Calculated properties

Compound, Space group, Method, Magnetic moment per atom [μ_B/atom]
La3Ni2Si2B12, "I4/mmm, no. 139", r²SCAN, 0.0